Computed values

Hf₂PdSi₂ [C2/m] by r2SCAN => average distance from the Pd site to its 4 nearest neighbors 2.436 Å